## MoPd4 (space group R-3m), +0.75% biaxial strain in the (0001) plane
r²SCAN results
atomic volume: 15.1 Å³ per atom

## SnScTe (space group No. 129), -1% biaxial strain parallel to (001)
SevenNet-0 (machine-learned potential) results
atomic volume: 25.0 Å³ per atom